Simulation summary

Compound & System & Method & Remark & Core-level Mo 3d5/2 binding energy (from the Fermi level, calibrated to one measured line) [eV] & Core-level Mo 3d5/2 binding-energy shift (relative to the substrate's own line) [eV] & Initial-state part of the Mo 3d5/2 shift (relative to the substrate's own line) [eV] & Final-state (screening) part of the Mo 3d5/2 shift (relative to the substrate's own line) [eV] \\
\hline
clean Mo(110) & surface Mo atom (bonded to 10 Mo, and to C of the adsorbate; level with the adsorbate-free surface's top heavy atom; one of 4 alike) beside reacted HfCp2Me2 (split into C11H13Hf (on Mo) and CH3 (on Mo)), coverage 0.89 per nm² & r2SCAN ΔSCF on r2SCAN+rVV10 geometries & its lab check passed, but had no case like this; other products may be lower & 227.74 & -0.16 & -0.01 & -0.15 \\